DFT results

When In2Te5(I) (Cc) is calculated with r2SCAN+rVV10, the bulk/shear modulus ratio is 1.80, the speed of longitudinal sound waves is 2.37 km s⁻¹, the shear wave velocity is 1.34 km s⁻¹, the mean sound velocity vm is 1.49 km s⁻¹, the Debye temperature θD is 135 K and the minimum phonon thermal conductivity is 0.26 W/mK.